First-principles data

HSE06 run on GaONCl4 [P1] finished: computed band gap = 2.7 eV
r2SCAN+rVV10 run on Hg2P2O7·2H2O [#2] finished: computed band gap = 2.5 eV